{"compound": "CH3CH2CH2* dissociation to CH3CHCH2* + H* at the (211) surface of rhodium", "method": "optB88-vdW//rev-vdW-DF2", "remark": "not checked against measurements", "reaction energy at infinite separation of the adsorbed species [eV]": -0.47}
{"compound": "Au(111) bearing 7.7 terrace F per nm²", "system": "etch step *AuF + *F → AuF2(g) (the Au is an adatom, and takes F from the terrace), 1.16 nm² cell", "method": "r2SCAN+rVV10", "remark": "not checked against measurements; the initial surface has a lower form", "ΔE_rxn before desorption of the products [eV]": -1.13, "ΔE_reaction (product adsorbed, most stable form found) [eV]": -1.20}
{"compound": "amorphous Si2N2O surface with 1.7 NH2/nm², 3.4 OH/nm² and 3.4 NH/nm²", "system": "etch step (*NH)2(*O)Si(OH) + HF(g) + H2O(g) → (*NH)(*O)SiF(OH) + *NH2 + H2O(g) (HF breaking the Si-N back bond, with H2O as the proton's relay), at the Si that starts bonded to O at 1.62, O at 1.66, N at 1.70 and N at 1.73 Å, whose 1.73 Å bond breaks, 1.18 nm² cell", "method": "rev-vdW-DF2//r2SCAN+rVV10", "remark": "not checked against measurements; its edge-sharing tetrahedra may be unusually reactive; one patch of a glass that a learned potential made; one site of one small amorphous model; the surface is metastable, as it has a lower form", "overall reaction energy (isolated reactants to isolated products) [eV]": -1.00, "final-state energy relative to the separated reactants (products still adsorbed) [eV]": -1.67, "desorption energy of the gas-phase product [eV]": 0.68}
{"compound": "the reaction star-C4* → CCC* + C* on Si-terminated NbSi2(10-12)", "system": "star-C4: three bare carbon atoms around a fourth", "method": "rev-vdW-DF2", "remark": "not checked against measurements; the surface itself rearranges", "reaction energy at infinite separation of the adsorbed species [eV]": 0.10}